Computed values

formula & system & method & remark & result \\
\hline
amorphous HfO$_{2}$ surface with 6.7 OH groups per nm² & band of the bend of OH bonded to two Hf (mixed with the symmetric Hf-O stretch of OH bonded to two Hf; the 7th highest in wavenumber of 7 such; one mode per cell) at the reacting site after the step O-HfCl3* + H2O → O-HfCl2(OH)* + HCl (earlier: HfCl4 binds at O-H and loses Cl as HCl), 1.2 nm² cell & rev-vdW-DF2 & not checked against measurements; one small patch, and a learned potential made the glass; the product may have lower forms & infrared intensity (per cell, field normal to the surface) 0.6 km/mol \\
a single Sn adatom at a B step (with a triangular microfacet) of Hf(0001) & - & RPBE & the same calculation in r2SCAN+rVV10 missed its lab check on barriers & hopping barrier on the upper terrace 0.232 eV; Ehrlich-Schwoebel barrier by a hop (descent saddle less terrace saddle) 0.681 eV; Ehrlich-Schwoebel barrier by exchange (descent saddle less terrace saddle) -0.006 eV \\